Simulation summary

With DFT-PBE, we obtain for RuTi [Pm3̄m] (in the RuAl lattice) (remark: without LO-TO splitting) a top zone-centre optical mode of 260 cm^-1.